Computed values

Calculations on CaGaSn2 (P4/mmm) with DFT (r2SCAN) yield an absorptive part of the interband relative permittivity at 3 eV of 6.8 and an absorptive part of the interband relative permittivity at 5 eV of 5.4.

With DFT (r2SCAN), we obtain for the Mössbauer signal from 193Ir nuclei in iridium platinum germanide IrPtGe$_2$ (P2$_1$/m) a δ(Ir) relative to metallic Ir of -0.78 mm/s.

Calculations on the cesium bismuth telluride Cs$_5$Bi$_2$Te$_5$ (C2/m) with r2SCAN+rVV10 yield a mean atomic volume of 47.9 Å³ per atom.

With DFT (r2SCAN), we obtain for InGa$_3$ intermetallic (Cmcm) a reflectivity (450 nm) of 88 %, a reflectivity (550 nm) of 87 %, a reflectivity (633 nm) of 87 % and a reflectivity (650 nm) of 87 %.